Simulation summary

Q: What does DFT-r2SCAN give for Ba3Fe2IrO9 in R3m?
A: The largest atomic moment is 3.65 μB, the magnetisation is 0.17 T, the size of the spin polarisation at Fermi level is 100 % and the lead of parallel spins over the best other order is -37 meV per magnetic atom.